{"compound": "BaCaSmAgO₅", "space_group": "Pmc2₁", "method": "the study of doping limits (r²SCAN, against HSE06's band edges)", "p-type doping limit above the VBM [eV]": 1.01}